DFT results

Task: estimate the r2SCAN+rVV10 result for Co2HfSi [P63/mmc].
Answer: calculated density 10.12 g/cm³, formation energy with respect to competing phases 141 meV per atom, cohesive energy per atom 5.89 eV per atom and electronic density of states at the Fermi level N(EF) 0.71 per eV per atom

Task: estimate the PBE+U result for As1 Cr1 O4 [I41md].
Answer: calculated density 5.29 g/cm³